Pd2CuIn (P3m1); WC; average DOS within approximately ±0.2 eV of the Fermi level: 0.473 states/eV per atom; average Fermi velocity: 5.534 10⁵ m/s
delta-TiN, under 3 GPa; PBE; average DOS within approximately ±0.2 eV of the Fermi level: 0.402 states/eV per atom; average Fermi velocity: 7.308 10⁵ m/s; isotropically averaged Drude plasma energy: 7.941 eV; direction-averaged ρλ: 5.922 10⁻¹⁶ Ω m² [measured: TiN (Fm-3m) at ambient pressure: plasma energy 7 eV]